DFT-PBE gives B substituting for C in Ti2C in Fd-3m (25% B) a lattice constant a of 8.697 Å, a mean distance from the doped site to its 6 nearest neighbours of 2.165 Å and a change in volume per atom of 2.130 %.
DFT-PBEsol gives Cl substituting for O (site 1 of 5) in K2TaNbO6 in C2 (1 in 18) a lattice constant a of 8.360 Å, a lattice constant b of 7.937 Å, a lattice constant c of 3.970 Å, a mean distance from the doped site to its 2 nearest neighbours of 2.462 Å and a change in volume per atom of 3.467 %.
DFT-PBE predicts that W$_2$Ag in Fmmm has a lattice constant a of 3.198 Å, a lattice constant b of 4.426 Å, a lattice constant c of 14.09 Å, a density of 15.83 g/cm³, a mean distance to the nearest neighbour of 2.725 Å and a shortest distance between two atoms of 2.722 Å.
DFT-PBEsol gives a substitutional iron impurity at the nickel site (6-fold site) in CaCu5-type YNi$_5$ (6.67% Fe) a lattice constant a of 4.825 Å, a lattice constant c of 3.902 Å, a mean distance from the doped site to its 6 nearest neighbours of 2.404 Å and a change in volume per atom of 0.780 %.
DFT-PBEsol predicts that Ga$_3$PAs$_2$ in Imm2 has a lattice constant a of 3.950 Å, a lattice constant b of 11.85 Å, a lattice constant c of 5.582 Å, a density of 4.960 g/cm³, a mean distance to the nearest neighbour of 2.388 Å and a shortest distance between two atoms of 2.357 Å.
DFT-PBEsol gives zirconium on a lattice site in α-tantalum metal (12.5% Zr) a lattice constant a of 3.307 Å, a mean distance from the doped site to its 8 nearest neighbours of 2.864 Å and a change in volume per atom of 2.310 %.
DFT-PBE gives a substitutional gold impurity at the nickel site in hexagonal MnNiGe (16.7% Au) a lattice constant a of 4.143 Å, a lattice constant c of 5.363 Å, a mean distance from the doped site to its 11 nearest neighbours of 2.721 Å and a change in volume per atom of 5.232 %.
DFT-PBEsol gives a substitutional barium impurity at the strontium site in SrPtSi in P2$_1$3 (1 in 8) a lattice constant a of 6.495 Å, a mean distance from the doped site to its 20 nearest neighbours of 3.652 Å and a change in volume per atom of 1.054 %.
DFT-PBEsol predicts that a two-dimensional (2D) nanosheet of AlNbTe$_4$ has a lattice constant a of 3.561 Å, a lattice constant b of 6.864 Å, a mean distance to the nearest neighbour of 2.761 Å, a height between the outermost atoms of 3.519 Å and a mean distance from Nb to its 6 nearest neighbours of 2.784 Å.
DFT-r2SCAN gives ordered ZnSe$_{0.5}$Te$_{0.5}$ in R3m a lattice constant a of 4.170 Å and a lattice constant c of 20.40 Å.
DFT-PBEsol gives a substitutional manganese impurity at the titanium site in titanium mononitride (TiN) (1 in 16) a lattice constant a of 4.202 Å, a mean distance from the doped site to its 6 nearest neighbours of 2.097 Å and a change in volume per atom of -0.310 %.
DFT-PBEsol gives ordered Hf$_{0.5}$Zr$_{0.5}$N in R$\bar{3}$m a lattice constant a of 3.194 Å, a lattice constant c of 15.72 Å, a density of 10.68 g/cm³, a mean distance to the nearest neighbour of 2.246 Å and a shortest distance between two atoms of 2.230 Å.